{"compound": "Ga₂O₃ with an amorphous structure", "system": "O atom (bonded to 3 Ga; 2.45 Å from the defect) (the higher in shift of 2 such) at an O vacancy holding two H (charge 0; as two H on metals; the missing O was bonded to 3 Ga; nearest metals Ga at 1.9 Å, Ga at 2.2 Å, Ga at 2.6 Å, Ga at 2.7 Å and Ga at 2.9 Å)", "method": "r²SCAN", "remark": "not checked against measurements; a learned potential made the glass; with the core hole its sign may differ", "initial-state O 1s core-level shift (CLS) from the mean O binding energy in the defect-free film [eV]": 0.60, "initial-state O 1s core-level shift (CLS) from the same atom's binding energy in the pristine structure [eV]": 0.00}
{"compound": "a-InGaZnO (In:Ga:Zn = 3:1:1)", "system": "O atom (bonded to 2 In and 1 Ga; to 2 In and 2 Ga without the defect; 2.94 Å from the defect) at interstitial H (charge -1; as a hydroxyl; nearest metals Ga at 2.5 Å, In at 2.7 Å, Ga at 2.7 Å, In at 2.9 Å and Ga at 3.1 Å)", "method": "r²SCAN", "remark": "not checked against measurements; a learned potential made the glass; it may ionize in a larger cell; metals trap two of the electrons, and in HSE06 such forms are almost never as stable as charge +1; includes a lasting rearrangement of the glass; without the cell's charged background, about 0.2 eV higher per unit of positive charge; with the core hole its sign may differ", "initial-state O 1s core-level shift (CLS) from the mean O binding energy in the defect-free film [eV]": 0.06, "initial-state O 1s core-level shift (CLS) from the same atom's binding energy in the pristine structure [eV]": -0.64}
{"compound": "amorphous Ga-Zn oxide (Ga:Zn = 1:2)", "system": "O atom (bonded to 1 Ga and 3 Zn; 3.74 Å from the defect) at interstitial H (charge -1; as a hydroxyl; nearest metals Zn at 2.4 Å, Ga at 2.6 Å, Zn at 2.6 Å, Ga at 2.6 Å and Zn at 3.0 Å)", "method": "r²SCAN", "remark": "not checked against measurements; a learned potential made the glass; metals trap two of the electrons, and in HSE06 such forms are almost never as stable as charge +1; without the cell's charged background, about 0.2 eV higher per unit of positive charge; with the core hole its sign may differ", "initial-state O 1s core-level shift (CLS) from the mean O binding energy in the defect-free film [eV]": 0.09, "initial-state O 1s core-level shift (CLS) from the same atom's binding energy in the pristine structure [eV]": -0.10}
{"compound": "amorphous In-Ga-Zn oxide (In:Ga:Zn = 3:2:1)", "system": "O atom (bonded to 1 In, 1 Ga and 2 Zn; 3.60 Å from the defect) at an O vacancy holding one H (charge +1; as H on metal; the missing O was bonded to 1 In, 2 Ga and 1 Zn; nearest metals Ga at 1.9 Å, In at 2.4 Å, Zn at 2.5 Å, Ga at 2.6 Å and Ga at 3.5 Å)", "method": "r²SCAN", "remark": "not checked against measurements; a learned potential made the glass; without the cell's charged background, about 0.2 eV higher per unit of positive charge; with the core hole its sign may differ", "initial-state O 1s core-level shift (CLS) from the mean O binding energy in the defect-free film [eV]": 0.66, "initial-state O 1s core-level shift (CLS) from the same atom's binding energy in the pristine structure [eV]": 0.10}